Calculated properties

Within G0W0@ωB97X-D3(BJ)//ωB97X-D3(BJ), gaseous OsH3 (name: osmium trihydride) (remark: not checked against measurements) is found to have an electron binding energy of occupied level 1, numbered downward from the highest with degenerate levels taken together of 8.3 eV, an electron binding energy of occupied level 2, numbered downward from the highest with degenerate levels taken together of 8.8 eV, an electron binding energy of occupied level 3, numbered downward from the highest with degenerate levels taken together of 9.5 eV, an electron binding energy of occupied level 4, numbered downward from the highest with degenerate levels taken together of 12.1 eV and an electron binding energy of occupied level 5, numbered downward from the highest with degenerate levels taken together of 12.8 eV.

gaseous ZrCl2(OtBu) (name: (tert-butoxo)dichlorozirconium) was studied in G0W0@ωB97X-D3(BJ)//ωB97X-D3(BJ) (remark: not checked against measurements), where its electron binding energy of occupied level 1, numbered downward from the highest with degenerate levels taken together equals 7.3 eV, its electron binding energy of occupied level 2, numbered downward from the highest with degenerate levels taken together equals 11.1 eV, its electron binding energy of occupied level 3, numbered downward from the highest with degenerate levels taken together equals 11.3 eV, its electron binding energy of occupied level 4, numbered downward from the highest with degenerate levels taken together equals 11.7 eV, its electron binding energy of occupied level 5, numbered downward from the highest with degenerate levels taken together equals 11.8 eV and its electron binding energy of occupied level 6, numbered downward from the highest with degenerate levels taken together equals 12.5 eV.

Within G0W0@ωB97X-D3(BJ)//ωB97X-D3(BJ), gaseous Rh(C4H6) (name: (butadiene)rhodium) (remark: not checked against measurements) is found to have an electron binding energy of occupied level 1, numbered downward from the highest with degenerate levels taken together of 6.4 eV, an electron binding energy of occupied level 2, numbered downward from the highest with degenerate levels taken together of 7.0 eV, an electron binding energy of occupied level 3, numbered downward from the highest with degenerate levels taken together of 7.5 eV, an electron binding energy of occupied level 4, numbered downward from the highest with degenerate levels taken together of 7.7 eV, an electron binding energy of occupied level 5, numbered downward from the highest with degenerate levels taken together of 8.0 eV and an electron binding energy of occupied level 6, numbered downward from the highest with degenerate levels taken together of 8.2 eV.

Within G0W0@ωB97X-D3(BJ)//ωB97X-D3(BJ), gaseous GaO (name: gallium monoxide) (remark: not checked against measurements) is found to have an electron binding energy of occupied level 1, numbered downward from the highest with degenerate levels taken together of 10.4 eV, an electron binding energy of occupied level 2, numbered downward from the highest with degenerate levels taken together of 10.6 eV, an electron binding energy of occupied level 3, numbered downward from the highest with degenerate levels taken together of 10.9 eV, an electron binding energy of occupied level 4, numbered downward from the highest with degenerate levels taken together of 12.3 eV, an electron binding energy of occupied level 5, numbered downward from the highest with degenerate levels taken together of 14.1 eV and an electron binding energy of occupied level 6, numbered downward from the highest with degenerate levels taken together of 25.6 eV.

Within G0W0@ωB97X-D3(BJ)//ωB97X-D3(BJ), gaseous Sb(OEt) (name: ethoxoantimony) (remark: not checked against measurements) is found to have an electron binding energy of occupied level 1, numbered downward from the highest with degenerate levels taken together of 7.9 eV, an electron binding energy of occupied level 2, numbered downward from the highest with degenerate levels taken together of 8.3 eV, an electron binding energy of occupied level 3, numbered downward from the highest with degenerate levels taken together of 10.4 eV, an electron binding energy of occupied level 4, numbered downward from the highest with degenerate levels taken together of 10.6 eV, an electron binding energy of occupied level 5, numbered downward from the highest with degenerate levels taken together of 11.1 eV and an electron binding energy of occupied level 6, numbered downward from the highest with degenerate levels taken together of 13.0 eV.

Within G0W0@ωB97X-D3(BJ)//ωB97X-D3(BJ), gaseous Al(iPr) (name: isopropylaluminium) is found to have an electron binding energy of occupied level 1, numbered downward from the highest with degenerate levels taken together of 7.6 eV.

gaseous MoF3Cl (name: chlorotrifluoromolybdenum) was studied in G0W0@ωB97X-D3(BJ)//ωB97X-D3(BJ) (remark: not checked against measurements), where its electron binding energy of occupied level 1, numbered downward from the highest with degenerate levels taken together equals 9.8 eV, its electron binding energy of occupied level 2, numbered downward from the highest with degenerate levels taken together equals 12.5 eV, its electron binding energy of occupied level 3, numbered downward from the highest with degenerate levels taken together equals 13.0 eV, its electron binding energy of occupied level 4, numbered downward from the highest with degenerate levels taken together equals 14.0 eV, its electron binding energy of occupied level 5, numbered downward from the highest with degenerate levels taken together equals 15.5 eV and its electron binding energy of occupied level 6, numbered downward from the highest with degenerate levels taken together equals 15.7 eV.

gaseous Cr(CO)4(CNMe) (name: tetracarbonyl(methyl isocyanide)chromium) was studied in G0W0@ωB97X-D3(BJ)//ωB97X-D3(BJ) (remark: not checked against measurements), where its electron binding energy of occupied level 1, numbered downward from the highest with degenerate levels taken together equals 7.1 eV, its electron binding energy of occupied level 2, numbered downward from the highest with degenerate levels taken together equals 7.3 eV, its electron binding energy of occupied level 3, numbered downward from the highest with degenerate levels taken together equals 12.9 eV, its electron binding energy of occupied level 4, numbered downward from the highest with degenerate levels taken together equals 13.1 eV, its electron binding energy of occupied level 5, numbered downward from the highest with degenerate levels taken together equals 13.1 eV and its electron binding energy of occupied level 6, numbered downward from the highest with degenerate levels taken together equals 13.5 eV.

Within G0W0@ωB97X-D3(BJ)//ωB97X-D3(BJ), gaseous In(NCO)3 (name: tris(isocyanato)indium) is found to have an electron binding energy of occupied level 1, numbered downward from the highest with degenerate levels taken together of 11.6 eV.